DFT results

r²SCAN run on orthorhombic V₅Al (space group Cmmm), at 20 GPa finished: volume = 12.4 Å³ per atom
HSE06 run on orthorhombic Y₄Bi₃Sb (space group Cmmm) finished: calculated band gap = 0.00 eV
HSE06+D3(BJ) run on monoclinic Ga₂InSbTe₆ (space group Cm) (remark: doubtful: it includes the strain energy of another functional's geometry) finished: energy of formation = -0.21 eV per atom
MACE-MPA-0 (machine-learned potential) run on tetragonal Ag₃SbTe₄ (space group I4̄2m) finished: elastic constant C44 = 11.37 GPa, Poisson's ratio (Hill average) = 0.398, longitudinal speed of sound in a polycrystal = 2.801 km/s, transverse speed of sound in a polycrystal = 1.151 km/s, elastic Debye temperature = 119.5 K
r²SCAN run on tetragonal K₃RbS₂ (space group P4̄m2), at 0.5 GPa finished: calculated smallest direct gap = 2.688 eV
HSE06 run on Cs2SN2 (space group R-3m) finished: calculated smallest direct gap = 2.313 eV
r2SCAN+D3(BJ) run on trigonal NbMoSe₃Te (space group P3m1), -1% biaxial strain in the (0001) plane finished: volume = 22.0 Å³ per atom
PBEsol run on Sr6AsN (space group C2/m) (remark: without LO-TO splitting) finished: top optical phonon = 267 cm⁻¹